Computed values

Within scalar-relativistic CCSD(T), the Zr + Xe system (two neutral atoms in free space) (lowest-lying state found, central collision (b = 0), energy in the centre-of-mass frame) (remark: not checked against measurements) is found to have a distance of closest approach (at 1 eV) of 2.576 Å, a distance of closest approach (at 3 eV) of 2.276 Å, a distance of closest approach (at 10 eV) of 1.939 Å, a distance of closest approach (at 30 eV) of 1.624 Å, a distance of closest approach (at 100 eV) of 1.282 Å and a distance of closest approach (at 300 eV) of 0.980 Å.